SrTiO<sub>3</sub> (perovskite, 8 f.u.) with Zn-for-Ti substitution (×1) and O vacancy (×1) (lowest arrangement found, stress-free, space group P1, pseudocubic axes a ≤ b ≤ c) was studied in r²SCAN+rVV10 (remark: not checked against measurements; its symmetry isn't settled; omits the quantum motion that keeps real SrTiO3 non-polar; includes local shifts around the defects), where its average polar displacement of Ti along a equals 0.024 Å, its average Ti polar off-centering along b equals 0.022 Å and its polar displacement parallel to c averaged over titanium sites equals 0.001 Å.